First-principles data

Formula; Space group; Functional; Result
monoclinic Sr(N3)Br; P21/m; r²SCAN + SOC; "spin splitting ΔEVB 0.00 meV; VB spin-splitting coefficient α 0.00 eV Å; conduction band spin-splitting energy 0.00 meV; k-linear conduction-band spin-splitting coefficient 0.00 eV Å"
hexagonal Ti6Si2P; P-62m; r²SCAN; "wavelength at the reflectance minimum 510 nm; minimum reflectance of the dip 41 %"
Bi4MgTe7; P-3m1; r²SCAN + SOC; r2SCAN band gap with spin-orbit coupling 0.06 eV
monoclinic Ba2Mg3F10; C2/m; HSE; "calculated Eg^dir 9.50 eV; calculated E_gap with SO coupling 9.48 eV"